DFT results

When CHF$_3$ precursor or reactant on a dried a-SiO$_2$ film surface with strained, exposed Si and 1.4 free OH/nm² (molecular adsorption, coverage 0.69 nm⁻²) is calculated with r2SCAN+rVV10 (remark: one small patch, and a learned potential made the glass; the surface is metastable, as it has a lower form), the minimum H-bond length, surface O-H···F (H···acceptor distance) is 2.01 Å, the largest-magnitude change in C-F bond length on adsorption (signed) is 0.017 Å and the largest-magnitude change in C-H bond length on adsorption (signed) is -0.001 Å.